single Al atom on S-deficient freestanding monolayer 1H-TaS2, one S atom removed from the top surface | r2SCAN+rVV10 on rev-vdW-DF2 geometries (remark: this method missed its lab check; noisy, as this method makes the sheet falsely magnetic) | E_ads at the most favorable site, referenced to the isolated atom, positive for binding: 3.47 eV | transition-state energy for penetration relative to the free atom: -0.46 eV | energy at the most stable site relative to an adatom on the pristine sheet: -0.07 eV | energy at the through-sheet saddle point with respect to an adatom on the defect-free sheet: 2.94 eV
copper (Cu) [Fm-3m], interstitial-interstitial B–C complex, 108-atom host supercell, solutes separated by 2.87 Å, 2 host atoms adjacent to both, 6 copper atoms around B and 6 around C | PBEsol on rescaled r2SCAN geometries (remark: not checked against measurements; the lone B has another site of nearly the same energy) | pair binding energy (positive when binding is favorable): -0.217 eV
Mo [Im-3m], Al-Al pair (Al on Mo's site), 108-site supercell, 3.15 Å apart, on lattice sites 3.15 Å apart, sharing 4 host neighbours | PBEsol on rescaled r2SCAN geometries (remark: the same calculation in r2SCAN missed its lab check on indium's pairs in Cu and Ag) | pair binding energy (positive when binding is favorable): -0.197 eV
aluminum (Al) [Fm-3m], Co_Al + O_i defect complex, 108-site supercell, pair distance 2.10 Å, no shared host neighbors, O coordinated to 3 Al | PBEsol on rescaled r2SCAN geometries (remark: not checked against measurements; takes r2SCAN's k-mesh correction, which is too large for this functional; too high if the lone guest has a lower state with a moment) | pair binding energy (positive when binding is favorable): -0.332 eV
one Mn atom on free-standing graphene with a single C vacancy whose 3 rim atoms are replaced by N | rev-vdW-DF2 on r2SCAN+rVV10 geometries (remark: the same calculation in r2SCAN+rVV10 missed its lab check) | E_ads at the most favorable site, referenced to the isolated atom, positive for binding: 3.93 eV | transition-state energy for penetration relative to the free atom: -2.15 eV | energy at the most stable site relative to an adatom on the pristine sheet: -3.73 eV | energy at the through-sheet saddle point with respect to an adatom on the defect-free sheet: -1.95 eV
single Ti adatom on a free-standing pristine GaSe monolayer | HSE06+rVV10 on r2SCAN+rVV10 geometries (remark: the same calculation in r2SCAN+rVV10 missed its lab check; a lower state that displaces an atom of the sheet isn't counted) | E_ads at the most favorable site, referenced to the isolated atom, positive for binding: 2.31 eV
single Ga adatom on suspended graphene containing a triple vacancy | rev-vdW-DF2 on r2SCAN+rVV10 geometries (remark: the same calculation in r2SCAN+rVV10 missed its lab check) | E_ads at the most favorable site, referenced to the isolated atom, positive for binding: 4.55 eV | energy at the most stable site relative to an adatom on the pristine sheet: -3.53 eV